r2SCAN meta-GGA run on trigonal CaMg2N2 (No. 164), (0001) surface finished: surface energy = 0.95 J m⁻²
r2SCAN meta-GGA run on AgReO4 (I41/a), (112) surface finished: surface energy = 0.25 J m⁻²